First-principles data

r2SCAN predicts that NaHgSe [C2/m] has an average volume per atom of 29 Å³/atom.
PBEsol predicts that ZnCuSn2P3Sb [P1] has an average volume per atom of 23 Å³/atom.
DD-r²SCANH predicts that PbGe2Te3 [Cm] has a computed energy band gap of 0.9 eV.
PBEsol gives MgHgTe2 [P-4m2] (+1% biaxial strain in the (001) plane) a min. optical phonon freq. at Γ (imag. as negative) of 30.26 cm^-1.